When W<sub>2</sub>Al<sub>3</sub> in #139 is calculated with GGA-PBEsol, the bulk modulus K is 164 GPa.
We ran GGA-PBEsol on TlYS<sub>2</sub> in #166 and found that its bulk modulus K is 52 GPa.
We ran GGA-PBEsol on InAlN2 in R3m (+0.5% biaxial strain in the (0001) plane) and found that its bulk modulus K is 158 GPa.
When 3C-silicon carbide (under uniaxial strain of -1% in the [110] direction) is calculated with GGA-PBEsol, the bulk modulus K is 228 GPa. Experiment gives unstrained SiC (β (cubic), F-43m) a bulk modulus of 224 GPa.